First-principles data

With LAK on r2SCAN geometries, we obtain for an O atom (of a hydroxyl; neighbours Zn at 2.04 Å (which has 4 O), In at 2.17 Å (4 O), In at 2.35 Å (6 O); H at 1.004 Å; 1.0 Å from the defect) at an O vacancy holding two H (charge +2; as one H on metal and a hydroxyl; the missing O was bonded to 2 In and 2 Zn; nearest metals Zn at 2.0 Å, In at 2.1 Å, In at 2.6 Å, Zn at 3.0 Å and Zn at 3.0 Å) in amorphous indium-zinc oxide (1:2 In:Zn) (remark: such values missed their lab check; a learned potential made the glass; the sign means little, as η is near 1) a quadrupole coupling C_Q of ¹⁷O of -4.56 MHz and a field-gradient asymmetry η of 0.88.
With DFT-PBEsol, we obtain for the band of the bend of OH bonded to Hf and Si (mixed with the torsion of OH bonded to Si; the lower in wavenumber of 2 such; one mode per cell) at the reacting site before the step O-H* + (O)2HfCl2* → (O)3HfCl* + HCl (earlier: HfCl4 binds at O-H and loses Cl as HCl, then the grafted group loses Cl as HCl to another O-H) on amorphous SiO2 with 4.1 OH/nm² (lateral cell size 1.5 nm²) (remark: not checked against measurements; one small patch, and a learned potential made the glass; less sure, as it couples to atoms that were held) an infrared intensity (per cell, field normal to the surface) of 13 km/mol.
Calculations on a Ga atom (bonded to 5 O at 1.82 to 1.99 Å; 2.0 Å into the β-Ga2O3 from the interface) in a stack of amorphous SiO2 on β-Ga2O3(001) with HSE06 ΔSCF (remark: atoms' shifts narrowly missed their lab check; one small model of the interface) yield a core-level Ga 2p binding-energy shift (relative to the mean line inside the β-Ga2O3) of 0.76 eV.
With B3LYP-D4/C-PCM, we obtain for the second transition state (TS2) on the pathway in which HF2⁻ attacks Si(OH)F2-OSiH3 (a cluster representing SiO2) in water and breaks its Si–O bond (no further explicit waters, etchant at 1 mol/L, associative path; at this point: Si-O breaks and H transfer) a Si-O distance (bond to the leaving group) of 2.275 Å and a magnitude of the imaginary frequency of 112 cm-1.
With ωB97X-D3(BJ), we obtain for the gas-phase ligand exchange TaCl5 + Al(CH3)3 → Ta(CH3)Cl4 + Al(CH3)2Cl a Ta-Cl distance (reacting bond in the first reactant) of 2.27 Å, a Ta-Cl Mayer bond order (reacting bond in the first reactant) of 1.22, a Hirshfeld charge on the Ta in the first reactant of 0.61 e, a Al-C distance (reacting bond in the second reactant) of 1.96 Å, a Al-C Mayer bond order (reacting bond in the second reactant) of 1.05 and a Hirshfeld charge on the Al in the second reactant of 0.59 e.
With r2SCAN+rVV10//rev-vdW-DF2, we obtain for an adlayer of CH3C on Cu(111) (0.9 nm² cell) (remark: at best metastable in rev-vdW-DF2) a mean formation energy per adsorbate (10.0 per nm², against CH4(g) and H2(g)) of 3.37 eV and a mean formation energy per adsorbate (11.1 per nm², against CH4(g) and H2(g)) of 3.65 eV.
Calculations on the reaction O-Ta(NtBu)(NEt2)2* + H2O → O-Ta(NtBu)(NEt2)(OH)* + HNEt2 (co-reactant's ligand exchange; following O-H* + Ta(NtBu)(NEt2)3 → O-Ta(NtBu)(NEt2)2* + HNEt2; the grafted Ta is bonded to two O of the surface) on amorphous InGaZnO4 with 6.9 OH/nm² (1.16 nm² slab cell) with r2SCAN+rVV10 (remark: not checked against measurements; one patch of a glass that a learned potential made; the reference surface relaxed to a lower form) yield an adsorption energy before reaction (negative if bound) of -1.01 eV, a reaction energy (from the separated reactants to the separated products) of -0.17 eV, a reaction energy (from the separated reactants to the separated products, at the best site found) of -0.41 eV, a reaction energy (from the separated reactants to the adsorbed products, before desorption) of -0.83 eV and a desorption energy of the gaseous product of 0.66 eV.
Calculations on magnesium- and titanium-codoped wurtzite GaN, with 12.5% and 12.5% of cation sites occupied, respectively (σ = 0, single SQS configuration, Ga36Mg6Ti6N48) with r2SCAN+rVV10 yield an effective coordination number of Ga of 3.9, a mean bond length of Ga of 1.946 Å, an effective coordination number of Ti of 3.9, a mean bond length of Ti of 1.926 Å, an effective coordination number of Mg of 4.0 and a mean bond length of Mg of 2.048 Å.
With PBE0-D3(BJ), we obtain for the gas-phase reaction TiI4 → TiI3 + I a Ti-I distance to the leaving ligand in the reactant of 2.528 Å, a total Wiberg-Mayer bond order to the leaving ligand of 1.17, a relaxed force constant of the bond that breaks of 177 N/m, a Bader charge on the leaving ligand in the reactant of -0.43 e and an electronic dissociation energy to unrelaxed fragments of 286 kJ/mol.
Calculations on gaseous SiCl2(PH3) (name: dichloro(phosphine)silicon) with ωB97M-V//ωB97X-D3(BJ) yield a Si 3s share of the orbital emptied by vertical ionization of 31 %, a Cl 3p share of the orbital emptied by vertical ionization of 28 %, a Si 3p share of the orbital emptied by vertical ionization of 28 %, a P 3p share of the orbital emptied by vertical ionization of 6 % and a root-mean-square radius of the orbital emptied by vertical ionization of 2.0 Å.
With DFT (r2SCAN), we obtain for an As dangling bond (backed by two Ga and one As) near the interface of Al2O3 on As-terminated GaAs(001) (1.2 Å into the GaAs from interface 1, the upper As-terminated (001) face of GaAs against Al2O3, total charge +1, reaction: As-H + H in a bond of the channel → bare As + H2) (remark: one path at one site in one model; a route with other bond changes is lower; the bonds that change differ from those named; only H's modes are counted; not checked against measurements) a zero-point correction to the forward barrier (with hydrogen) of -0.082 eV, a zero-point correction to the forward barrier (with deuterium) of -0.058 eV, a zero-point correction to the reverse barrier (with hydrogen) of -0.128 eV, a zero-point correction to the reverse barrier (with deuterium) of -0.090 eV, a zero-point correction to the reaction energy (with hydrogen) of 0.045 eV and a zero-point correction to the reaction energy (with deuterium) of 0.032 eV.
With harmonic transition-state theory on rev-vdW-DF2, we obtain for the reaction Rh(cod)* → Rh* + cod* on Rh(111) (cod: 1,5-cyclooctadiene) (remark: this method missed its lab check on barriers; a much lower path may exist; DFT didn't follow the whole path) a log10 of the forward rate constant in s⁻¹ (200 °C) of -2.6, a log10 of the forward rate constant in s⁻¹ (300 °C) of 0.0, a log10 of the forward rate constant in s⁻¹ (400 °C) of 1.8 and a log10 of the backward rate constant in s⁻¹ (300 °C, per site at unit coverages) of 8.2.
With HSE06 + Boltzmann transport with a constant mean free path, we obtain for D019 WIr3 (at the r2SCAN equilibrium geometry) (remark: the same calculation in r2SCAN missed its lab check) an apparent carrier density from the size of the mean Hall coefficient at 295 K of 21.0 ×10²² cm⁻³ and a Hall mobility at 295 K per nm of mean free path of 0.273 cm²/(V s).
Calculations on the reaction OctSH → C8H17S* + H* (by S-H scission; OctSH = 1-octanethiol) on amorphous Al2O3 with 7.2 OH/nm² (lateral cell area: 2.22 nm²) with ωB97M-V//r2SCAN+rVV10 (remark: not checked against measurements; one patch of a glass that a learned potential made; the slab has a lower form) yield a reaction energy (from the separated reactants to the adsorbed products) of -0.74 eV.
With RPBE on r2SCAN geometries, we obtain for Ru-site Se at the energy barrier top for 1/3[1-100] shear on (0001) in Ru [P63/mmc] (remark: not checked against measurements; the reference site may not be converged) a segregation energy (on the site nearest the fault plane, negative if bound) of -0.793 eV.
With HSE06 on r2SCAN geometries, we obtain for an O atom (bonded to 2 In and 2 Zn; 3.61 Å from the defect) at interstitial H (charge +1; as a hydroxyl; nearest metals Zn at 2.5 Å, Zn at 2.7 Å, Zn at 2.8 Å, In at 2.9 Å and Ga at 3.6 Å) in amorphous In-Ga-Zn oxide (In:Ga:Zn = 4:2:3) (remark: such values missed their lab check; a learned potential made the glass) a quadrupole coupling C_Q of ¹⁷O of -3.01 MHz.